- Rh(C2H4)2Cp adsorbed on Rh(111) precovered with 1.9 (Cp) per nm², 1.57 nm² cell: rev-vdW-DF2 nearest surface Rh distance from adsorbate C 2.16 Å, longest Rh–C bond in the adsorbed species 2.29 Å, longest C–C bond in the adsorbed species 1.50 Å